DFT results

formula, symmetry, system, theory, ionization potential [eV]
Na2ZrGe2O7, P-1, "(001) surface, ending in NaO over GeO2, from the bulk band edges", r²SCAN, 7.11
tetragonal Ba1 F6 Mg2(100), P4/mmm, "outermost layer BaF2, subsurface Mg2F4, from the bulk band edges", r²SCAN, 7.32